Calculated properties

Formula & Symmetry & Functional & E_form [eV per atom] \\
\hline
SnNb2O6 & R3, #146 & r2SCAN & -2.56 \\
SrNi3Pd4O12 & Im-3, #204 & r²SCAN+U & -0.98 \\
Tl3ZnCl5 & I4/mcm, #140 & r²SCAN+rVV10 & -1.32 \\
Sc4RhPt5 & C2/m, #12 & r2SCAN & -1.19 \\
ScZr2Te4 & C2/m, #12 & r²SCAN+rVV10 & -1.20 \\
Y6MgZn5 & Immm, #71 & r2SCAN & -0.33 \\
Y2CoIr3P4 & P-4m2, #115 & r2SCAN & -1.05 \\
ordered ZnIn0.5Ga1.5 & C2/m, #12 & r2SCAN & 0.06 \\
ordered Ba1.5Sr0.5YbReO6 & Cm, #8 & r2SCAN & -2.84 \\
Rb2NaPu3O12 & R-3m, #166 & r²SCAN+U & -2.28 \\
YRuGe & Pnma, #62 & r2SCAN & -0.76 \\
Mg2WMoN4 & P-6m2 & r2SCAN & -1.07 \\
RbSrHgCl5 & C2/c, #15 & r²SCAN+rVV10 & -1.94 \\
NaVP2S6 & Fdd2, #43 & r2SCAN & -0.76 \\
magnesiotaaffeite-2N'2S (Mg3BeAl8O16) & - & r2SCAN & -3.23 \\
C4H10O2SSn & Pnma, #62 & r²SCAN+rVV10 & -0.40 \\
HgAs2 & P-3m1, #164 & r²SCAN+rVV10 & 0.04 \\
Sr4BiSe2 & Cmcm, #63 & r²SCAN+rVV10 & -1.72 \\
NaBa3OsO6 & R-3c & r2SCAN & -2.37 \\
Cs2Ag2HfTe4 & C222, #21 & r²SCAN+rVV10 & -0.91 \\
Ca2PtGe3 & Cm, #8 & r2SCAN & -0.72 \\
Ce2TiPdAs2O2 & P-4m2, #115 & r2SCAN & -2.24 \\
A15 V3Au & Pm-3n, #223 & r2SCAN & -0.12 \\
La2Pt15Au2 & R-3m & r2SCAN & -0.49 \\